IGZO (space group R3m, #160) (under +3% shear between [112̄0] and [11̄00]) was studied in mBJ, where its calculated minimum vertical band gap equals 2.905 eV. In the lab, unstrained InGaZnO4 (R-3m) shows a band gap of 3.5 eV (single crystal). AgHg2InS4 (space group Cm) was studied in HSE, where its calculated minimum vertical band gap equals 0.700 eV and its median energy of optical transitions equals 5.234 eV. KBa₂BiO₅ (potassium barium bismuth oxide) (space group Immm, #71) (-1.5% equibiaxial strain in (010), other strain components zero) was studied in SG4, where its calculated minimum vertical band gap equals 1.749 eV. Within r²SCAN, BaGa2P2O7 (space group R32) (remark: doubtful: the cell's symmetry or starting geometry may have kept it from a lower structure) is found to have a calculated minimum vertical band gap of 3.768 eV.